Within ωB97M-V/SMD//B3LYP-D4, TS2 of the aqueous Si(OH)3-GeH3 + H2O reaction assisted by H3PO4 (Si–Ge cleavage, cluster model of SiGe) (3 further explicit waters, etchant at 1 mol/L, associative path; at this point: Si-Ge breaks and H transfer) is found to have a Wiberg bond index of the Si–Ge bond to the leaving group of 0.37, an IAO charge on the central Si atom of 1.80 e and an intrinsic atomic orbital (IAO) charge of the departing germanium of -0.28 e.
Within ωB97M-V/SMD//B3LYP-D4, the transition state in the aqueous cleavage of the Si-Ge bond of SiH2(GeH3)-GeH3 (a cluster model of SiGe) by HF (no further explicit waters, etchant at 1 mol/L, direct path with no adduct; at this point: Si-F forms, Si-Ge breaks and H transfer) is found to have a Wiberg bond index of the Si–Ge bond to the leaving group of 0.39, an IAO charge on the central Si atom of 0.55 e, an intrinsic atomic orbital (IAO) charge of the departing germanium of 0.49 e and a Wiberg bond order (WBO) of the forming silicon–fluorine bond of 0.09.
the first intermediate in the aqueous oxidation of the Si-Ge bond of Si(OH)3-GeH3 (a cluster model of SiGe) by H2O2 with F⁻ (3 further explicit waters, etchant at 1 mol/L, its parts already together, multistep oxidation; at this point: adduct) was studied in ωB97M-V/SMD//B3LYP-D4, where its Wiberg bond index of the Si–Ge bond to the leaving group equals 0.82, its IAO charge on the central Si atom equals 1.61 e, its intrinsic atomic orbital (IAO) charge of the departing germanium equals 0.08 e and its Wiberg bond index (WBI) for the new Si-F bond equals 0.44.